Calculated properties

According to rev-vdW-DF2, adsorbed SiH₄ on tetragonal MoSi₂(112) (Si termination, 6.5 I/nm² preadsorbed) (1.24 nm² cell) (remark: the surface itself rearranges; the layer has a lower arrangement that the search missed) has a longest intra-adsorbate Si-H bond length of 1.50 Å.